{"compound": "Sr-Zn-Ga-Al compound SrZn2GaAl", "space_group": "Imm2, #44", "method": "r²SCAN", "D(EF) [per eV per atom]": 0.31}
{"compound": "barium strontium iron oxide BaSrFe2O6", "space_group": "P4/mmm, #123", "method": "r2SCAN+U", "D(EF) [per eV per atom]": 0.14}
{"compound": "La-Mg-Cu compound LaMg3Cu8", "space_group": "R3m, #160", "method": "r²SCAN", "D(EF) [per eV per atom]": 0.60}
{"compound": "La-Pd-Pt-In compound LaPdPtIn", "space_group": "P-3m1, #164", "method": "r²SCAN", "D(EF) [per eV per atom]": 0.48}
{"compound": "palladium chromium oxide PdCrO2", "space_group": "R-3m, #166", "method": "r2SCAN+U", "D(EF) [per eV per atom]": 0.13}
{"compound": "ScMgPt2Al2", "space_group": "P-3m1", "method": "r²SCAN", "D(EF) [per eV per atom]": 0.44}
{"compound": "Zr4SiC2Sb", "space_group": "P-6m2, #187", "method": "r²SCAN", "D(EF) [per eV per atom]": 0.47}
{"compound": "Ba6GaSi2", "space_group": "Immm", "method": "r²SCAN", "D(EF) [per eV per atom]": 0.26}
{"compound": "Sc-Mg-Ag-Au compound Sc2Mg3AgAu2", "space_group": "P-4m2, #115", "method": "r²SCAN", "D(EF) [per eV per atom]": 0.50}
{"compound": "titanium nickel silicide TiNi2Si3", "space_group": "I4/mmm, #139", "method": "r²SCAN", "D(EF) [per eV per atom]": 0.40}
{"compound": "Y-Pd-Al compound YPdAl", "space_group": "Pbcm, #57", "method": "r²SCAN", "D(EF) [per eV per atom]": 0.66}
{"compound": "Pd-Pt-Al compound Pd3Pt2Al", "space_group": "Cmmm, #65", "method": "r²SCAN", "D(EF) [per eV per atom]": 0.72}
{"compound": "Mn-Co-Cu-Ga compound MnCoCuGa", "space_group": "F-43m, #216", "method": "r²SCAN", "D(EF) [per eV per atom]": 0.39}
{"compound": "iron nickel antimonide Fe3NiSb12", "space_group": "R-3, #148", "method": "r²SCAN", "D(EF) [per eV per atom]": 0.091}
{"compound": "Nb-Cr-Al compound Nb3Cr8Al", "space_group": "R3m, #160", "method": "r²SCAN", "D(EF) [per eV per atom]": 0.55}
{"compound": "Ti-Au-Al compound TiAu6Al2", "space_group": "Fmmm, #69", "method": "r²SCAN", "D(EF) [per eV per atom]": 0.24}